Calculated properties

Q: What does r²SCAN give for Mn at the coincidence-lattice interface between Ir(111) and Si-terminated 3C-SiC(111) (one solute atom per 0.77 nm², matched at 4:3 surface cells, rotated by 30°, SiC strained by 1.9% and 1.9%) (remark: not checked against measurements; an idealized interface, with no sites tried inside the SiC; the conductor would break within itself first)?
A: The free-surface segregation energy from a substitutional site in bulk Ir (negative if bound) (solute on the Ir fracture surface) is -0.36 eV.